First-principles data

| Crystal | Space group | Case | Method | Remark | Result |
|---|---|---|---|---|---|
| monoclinic gallium telluride | C2/m, #12 | - | PBE+D3(BJ) | - | mean interlayer spacing ⟨d⟩ 7.301 angstrom |
| NaLaZr2O6 | Imm2, #44 | N_O (site 2 of 3), 1 in every 18 substituted | DFT (PBEsol) | - | net spin magnetization integrated over the cell 0.999 μB; maximum local spin moment 0.507 μB |
| SnCa2ZnHf4O12 | Immm | - | SevenNet-l3i5 (machine-learned potential) | doubtful: the cell and its end members may not have kept one structure | energy relative to the composition-weighted average of SnZn3Hf4O12 and SnCa3Hf4O12 in their Im-3 forms -2.822 meV per atom |
| YScAl2O6 | R3, #146 | - | DFT (PBEsol) | - | mean atomic volume 10.6 Å³/atom |
| CaMgH4 | P21/m | - | DFT (PBEsol) | doubtful: it includes the strain energy of another functional's geometry | formation energy per atom -0.40 eV/atom |
| Ga2AlAs3 | P3m1, #156 | Se_As (next to 3 Al and 1 Ga), 1 in every 12 substituted | MACE-MPA-0 (machine-learned potential) | - | ΔE_sub -0.21 eV |
| nickel monosilicide | - | film with its surfaces parallel to the (001) planes, thickness: approx. 8 Å | DFT (PBEsol) | - | DOS within ~0.2 eV of E_F 0.528 states/eV per atom |
| FeCr2O4 | Fd-3m | neutral Li interstitial, 28-atom cell, from the pure elements | r2SCAN+rVV10 | doubtful: it includes the strain energy of another functional's geometry | E_form 0.46 eV |